Computed values

Formula, Symmetry, Case, Theory, Remark, Result
"hydroxylated anatase TiO2(001), with 4.7 terminal OH per nm²", -, "surface Ti atom (bonded to 4 O, and to O of the adsorbate; 1.5 Å below the adsorbate-free surface's top heavy atom) beside the adsorbed product of the step OH* + MeOH → OMe* + H2O, coverage 0.78 per nm²", PBEsol ΔSCF on r²SCAN+rVV10 geometries, "the real surface's full reconstruction is left out; its calibration, in a metal, may not carry over; the product may have lower forms; less sure for a transition metal in a compound", "Ti 2p3/2 BE (vs. E_vac of the adsorbate-free surface, one-point calibration to experiment) 462.77 eV"
monoclinic (P21/c) ZrO2 with Tb on 6.25% of the cation sites and compensating vacancies on 1.56% of the O sites, -, "stress-free, one quasi-random Zr30Tb2O63 cell", HSE06 on r²SCAN+rVV10 geometries, not checked against measurements, energy relative to the polar orthorhombic Pca2_1 phase -53.5 meV per formula unit
rhombohedral molybdenum(IV) sulfide, -, "argon interstitial, optimal growth conditions for doping, Ar at 0 eV on a chemical-potential scale where the pure element is 0", r²SCAN+rVV10 with HSE06 band edges, a lower state may be missing; not converged with the cell's size; not checked against measurements, ΔEf(q = 0) with the Fermi energy at the VBM 4.15 eV; formation energy ΔEf with the Fermi level at the center of the bandgap 4.15 eV
Ag segregant at the Σ3 (112)[1-10] STGB in bcc W, -, A = 0.74 nm² per solute, DFT-PBEsol, only its sign in r2SCAN was checked against measurements, "Rice-Wang ΔW_sep per solute, no solute migration to a better surface site after cleavage (< 0 embrittling) -1.69 eV"
isolated Pt adatom on Hf(0001), -, -, RPBE, the same calculation in r2SCAN+rVV10 missed its lab check on metal adatoms; the slab's magnetism may be an artefact, "E_ads (vs. isolated atom, negative = bound) -6.902 eV"
InCp + HI → InI + CpH (gas phase), -, -, r²SCAN-D4//ωB97X-D3(BJ), -, heat of reaction ΔH at 298 K -41.7 kJ/mol
zinc blende GeSi, -, "manganese-on-silicon substitution, an ordered alloy, charge 0, spin 3/2, about C3v symmetry, nucleus: Si with 4 Ge at 2.40 Å, 7.84 Å from the atom with the most spin, mean of 6 alike", r²SCAN on HSE06 geometries, may be spin-contaminated; sensitive to the k-mesh, spin-up minus spin-down electron count in the atom's Voronoi cell -0.012 electrons
monoclinic HfO2(001) slab confined between the (001) faces of two TaN electrodes, -, N atom (bonded to 3 Ta at 2.06 to 2.68 Å and 2 Hf at 2.10 to 2.15 Å; 0.8 Å from the defect's centre; 1.5 Å into the monoclinic HfO2(001) from the electrode's outer plane) at an O vacancy (1.9 Å into the monoclinic HfO2(001) from the electrode's outer plane) in a stack, r²SCAN ΔSCF, "atoms' shifts narrowly missed their lab check; one small model of the interface; the stack has a lower, rebuilt form; atoms move off their sites", "N 1s BE (vs. EF, calibrated to one measured line) 397.05 eV; N 1s XPS peak shift on the binding-energy scale, measured from the mean position inside the defect-free electrode -0.66 eV"
rutile SnO2, P42/mnm, "Al on Sn's site next to In on Sn's site, charge -1, spin 1/2, about Cs symmetry", DFT-HSE06, -, total spin population on the Al atoms -0.01 electrons; total spin population on the In atoms 0.00 electrons; total spin population on the O atoms 1.02 electrons; total spin population on the Sn atoms -0.01 electrons
"initially bare Ru(0001), then modified (added F: 4.0 per nm²)", -, "recoil ejection of F from the surface, kick along the outward normal to the F atom, which has 3 F-Ru bonds to the surface and lies 0.01 Å below the highest atom, 0.76 nm² cell at 0 K", r²SCAN+rVV10 on r²SCAN geometries, the same calculation in r2SCAN missed its lab check on differences between elements' cohesive energies, vertical dissociation energy for removing a neutral fluorine atom at fixed geometry 4.23 eV
monoclinic hafnium dioxide, -, "complex of a zirconium-on-hafnium substitution and a tungsten-on-hafnium substitution, charge 0, spin 1, about C1 symmetry, nucleus: Hf with 7 O at 2.05 to 2.24 Å, 3.42 Å from the atom with the most spin", DD-PBE0 on HSE06 geometries, -, spin-up minus spin-down electron count in the atom's Voronoi cell 0.004 electrons
beta-Ga2O3, C2/m, "F on O's site next to Zn on Ga's site, charge +1, spin 1/2, on the Ga site with 4 O at a mean 1.84 Å and the O site with 3 Ga at a mean 1.91 Å, about C1 symmetry, nucleus: Ga with 6 O at 1.92 to 2.07 Å, 2.03 Å from the atom with the most spin", DD-PBE0 on HSE06 geometries, -, spin-up minus spin-down electron count in the atom's Voronoi cell -0.005 electrons